First-principles data

1. bare TiN(100), H2O adsorbed on a full inhibitor layer of trimethoxy(propyl)silane (bound by Si(nPr)(OMe)3 → SiC5H13O2* + CH3O*; 1.7 per nm²), 1.78 nm² cell: rev-vdW-DF2//r2SCAN+rVV10 (remark: r2SCAN+rVV10 missed its lab check on layers' densities and losses) adsorption energy of the intact molecule, negative when bound -0.55 eV
2. clean Mo(110) surface, MoCl5 adsorbed on a full inhibitor layer of hexanethiol (bound by HexSH → C6H13S* + ½ H2; 5.9 per nm²), 1.54 nm² cell: rev-vdW-DF2//r2SCAN+rVV10 (remark: not checked against measurements; the adsorbed precursor is ionized, so this holds only at about one per cell) adsorption energy of the intact molecule, negative when bound -1.15 eV
3. clean Ru(0001) surface, tris(acetylacetonato)ruthenium adsorbed on a full inhibitor layer of acetic acid (bound by AcOH → C2H3O2* + ½ H2; 7.6 per nm²), 1.57 nm² cell: optB88-vdW//r2SCAN+rVV10 (remark: not checked against measurements) adsorption energy of the intact molecule, negative when bound -0.87 eV
4. clean Cu(111) surface, tris(dimethylamino)silane adsorbed on a full inhibitor layer of aniline (bound by aniline → C6H6N* + ½ H2; 5.4 per nm²), 1.48 nm² cell: rev-vdW-DF2//r2SCAN+rVV10 (remark: not checked against measurements) adsorption energy of the intact molecule, negative when bound -0.38 eV